Computed values

Calculations on a Vac_{N}[0] center in Ge₃N₄ (I4̄3d) (cell size N_atoms = 28) with DFT-PBEsol yield an average outward movement of the atoms coordinating the defect site of -0.100 Å and a largest atomic shift in the host crystal of 0.127 Å. With DFT-PBEsol, we obtain for an Al_{Pd}[0] center (next to 6 Al and 7 Pd) in Pd₅Al₃ (Pbam) (cell size N_atoms = 32) an average outward movement of the atoms coordinating the defect site of 0.000 Å and a largest atomic shift in the host crystal of 0.241 Å.